First-principles data

At the DFT-r2SCAN level, TiBi2O5 [Cmc2_1, #36] shows a shear modulus of 39 GPa and a Young's modulus (Y) of 88 GPa.
According to DFT-r2SCAN, the Cu16Sr7RaSi8Se32(010) surface [I222, #23] has a γ_surf of 0.24 J m-2.
According to DFT-r2SCAN, Co6FeMn [Amm2, #38] has a mass density of 8.49 g/cm^3, a formation energy ΔEcp relative to the most competing phases of 10 meV per atom, an atomisation energy per atom of 4.64 eV atom⁻¹ and a total DOS at the Fermi energy of 0.70 per eV per atom.
According to DFT-r2SCAN, a neutral Ti monovacancy in Ti3Ca2O8 [C2/m, #12] (Ti-rich) has a defect formation enthalpy ΔHf of 13.28 eV.